Simulation summary

DFT-HSE06 run on Ba4PtO6 (R-3c), (01-12) surface plane, outermost layer half a layer of Ba, subsurface O, from the bulk band edges (remark: The ionisation energy lies outside the usual range, so it may be wrong) finished: CBM depth below vacuum = -1.3 eV
DFT-HSE06 run on BaSi6ON8 (Imm2), (110) surface plane, outermost layer half a layer of Ba, subsurface N, from the bulk band edges finished: CBM depth below vacuum = 0.0 eV
DFT-HSE06 run on HgCd2S3 (Cmc21), (010) surface, ending in HgCd2S3 over HgCd2S3, from the bulk band edges finished: CBM depth below vacuum = 4.9 eV
DFT-HSE06 run on Y4TiO4Se4 (C2/m), (001) surface, ending in O over 2 Y, from the bulk band edges finished: CBM depth below vacuum = 4.0 eV